Ga4NAs2Sb in I-42m (at 1.5 GPa) was studied in HSE, where its frequency of the lowest Γ-point optical mode (negative values denote imaginary frequencies) equals 83.08 cm^-1.
In2Ga2PSbAs2 in Pm was studied in PET-OMat-S (machine-learned potential), where its frequency of the lowest Γ-point optical mode (negative values denote imaginary frequencies) equals 50.18 cm^-1.
Ba2ScRuO6 in Fm-3m was studied in SevenNet-0 (machine-learned potential) (remark: not the ground state), where its frequency of the lowest Γ-point optical mode (negative values denote imaginary frequencies) equals 105.1 cm^-1.
Rb2HfBr4I2 in C2/m (ε_[010] = +2.4%, uniaxial) was studied in r²SCAN, where its frequency of the lowest Γ-point optical mode (negative values denote imaginary frequencies) equals 17.02 cm^-1, its mean electronic dielectric constant ε∞ equals 3.282 and its long-wavelength refractive index n∞ averaged over polarisation directions equals 1.812.